First-principles data

amorphous HfO$_2$ with 6.7 F/nm², top Hf atom (originally bonded to 5 F and 1 O) carrying 3 C2H5 (the surface has 3 F fewer), 1.19 nm² cell by r2SCAN+rVV10 (remark: one patch of a glass that a learned potential made; the surface is metastable, as it has a lower form) → Bader charge of the Hf atom 2.52 e, total Bader charge of the ligands -1.68 e, outward displacement of the Hf atom -0.04 Å, length of the Hf atom's shortest bond to the surface 1.96 Å, number of the Hf atom's remaining bonds to the surface 3
hydroxylated MgO(111) with 13.1 bridging OH/nm², plus 2.2 adsorbed HF/nm², 0.92 nm² cell by RPBE//r2SCAN+rVV10 (remark: a rebuilt layer, which a real surface needn't reach) → shift of the vacuum level from the unmodified surface (against the potential deep in the slab) 1.23 eV
BN (No. 186), extrinsic-type stacking fault on the (0001) plane by HSE06 on r2SCAN geometries → step in an electron's potential energy across the fault (going towards the cation face) -0.124 eV
gaseous SiMe3(NHtBu), name: (tert-butylamino)trimethylsilane by ωB97M-V//ωB97X-D3(BJ) → change in the cation's energy on relaxing from the neutral's geometry -0.44 eV
hydroxylated monoclinic ZrO2(-111), with 4.5 bridging OH per nm², surface Zr atom (bonded to 6 O, and to N of the adsorbate; 1.5 Å below the adsorbate-free surface's top heavy atom) beside intact adsorbed SiMe3(NMe2), coverage 0.75 per nm² by PBEsol ΔSCF on r2SCAN+rVV10 geometries (remark: its lab check passed, but had no case like this; a bond of the surface opens; less sure for a transition metal in a compound) → core-level Zr 3d5/2 binding-energy shift (relative to the substrate's own line) -0.09 eV
Cu_Mo at the (112)[1$\bar{1}$0] STGB in C11b MoSi$_2$, 4.89 solute atoms per nm² by PBEsol + Landauer transport (remark: the same calculation in r2SCAN missed its lab check on pure metals' clean boundaries; the functionals differ widely on the added resistance; may not be converged; sensitive to the cell, as the crystal has few channels) → specific resistance added to the clean boundary's 10.0 fΩ m², specific resistance 23.7 fΩ m², mean electron reflection probability 77.4 %, Landauer conductance per area 0.03263 ×10¹⁵ S/m²
Ag$_3$BO$_3$ (No. 155), r2SCAN structure by LAK (remark: its Fermi surface is small, so slight doping could change this greatly; the lattice has imaginary phonons at 295 K in one or more functionals) → mean Fermi velocity 3.71 ×10⁵ m/s
H-terminated Ge(001)-(2×1), reaction Si3H8(g) + H* → SiH3* + Si2H6(g) (exchange with a surface group; the molecule's Si atom gives one of its own H atoms to the leaving group, and takes the surface's) at a surface Ge atom, 2.56 nm² cell by RPBE//r2SCAN+rVV10 (remark: not checked against measurements) → adsorption energy before reaction (negative if bound) 0.42 eV, reaction energy (from the separated reactants to the separated products) -0.20 eV, reaction energy (from the separated reactants to the adsorbed products, before desorption) 0.02 eV, desorption energy of the gaseous product -0.22 eV
aqueous wet-etch step in which water, with help from NH$_3$, breaks the Si-C bond of the low-k OSG model SiF$_3$-CH$_3$, 3 further explicit waters, etchant at 1 mol/L, associative path by r2SCAN-D4/SMD//B3LYP-D4 (remark: this method missed its lab check) → Gibbs energy barrier at 25 °C (largest rise from the reactants or any minimum reached first) 131.1 kJ/mol, log10 of the Eyring rate per bond in s⁻¹ (25 °C, 1 mol/L of etchant) -10.2
reaction SiH$_2$(OH)-SiH$_3$ + H2O (Si-Si cleavage, aqueous, Si cluster model), 3 further explicit waters, in pure water, direct path with no adduct by PBE0-D3(BJ)/SMD//B3LYP-D4 (remark: this method missed its lab check; the change with temperature is unreliable) → log10 of the Eyring rate per bond in s⁻¹ (80 °C, in pure water) -3.3, log10 of the Eyring rate per bond in s⁻¹ (160 °C, in pure water) -1.7
sinoite (Si$_2$N$_2$O), boron-vacancy pair (B$_{\mathrm{Si}}$–V$_{\mathrm{O}}$), charge 0, spin 1/2, about C1 symmetry, nucleus: N with 3 Si at 1.72 to 1.74 Å, 1.74 Å from the atom with the most spin by PBEsol on HSE06 geometries → isotropic ¹⁴N hyperfine coupling a 26.2 MHz, axial ¹⁴N hyperfine coupling b (A∥ = a + 2b) 4.28 MHz, quadrupole coupling eQVzz/h of ¹⁴N -1.90 MHz, net spin on the atom (in its Voronoi cell) 0.088 electrons
3C-SiC (F-43m), B on Si's site, 3C polytype, charge 0, spin 1/2, about C3v symmetry, nucleus: C with 1 B at 1.65 Å and 3 Si at 1.91 Å, 3.12 Å from the atom with the most spin, mean of 3 alike by r2SCAN on HSE06 geometries (remark: in a test radical the isotropic part was over 25% off the all-electron value) → isotropic ¹³C hyperfine coupling a 11.3 MHz, axial ¹³C hyperfine coupling b (A∥ = a + 2b) 4.03 MHz
Hf-substituted perovskite BaTiO$_3$ (7 Hf on Ti sites per 8 formula units), one quasi-random cell, stress-free, space group P4/m by PBEsol (remark: not checked against measurements; its symmetry isn't settled; a negative frequency is imaginary) → lowest zone-center optical phonon (40-atom cell, no LO-TO splitting) -12 cm-1, highest zone-center optical phonon (40-atom cell, no LO-TO splitting) 834 cm-1
the gas-phase dissociation In(acac)3 → In(acac)2 + acac, acac: acetylacetonato by B2GP-PLYP-D3(BJ)//ωB97X-D3(BJ) (remark: not checked against measurements) → bond dissociation energy at 0 K 4.01 eV
surface reaction (CH$_3$)$_3$CN(ads) + O(ads) → CH$_3$C(CH$_2$)(CH$_3$)N(ads) + OH(ads) on W(110) by RPBE//rev-vdW-DF2 → activation barrier from the separately adsorbed reactants 1.80 eV
InP (No. 216), nitrogen on a phosphorus site at an antiphase domain boundary lying on (110), after sliding sideways from the ideal structure, charge 0 by r2SCAN (remark: not checked against measurements; the reference site may not be converged) → segregation energy (on the site nearest the fault plane, negative if bound) 0.133 eV, segregation energy (on the lowest site near the fault, negative if bound) -0.173 eV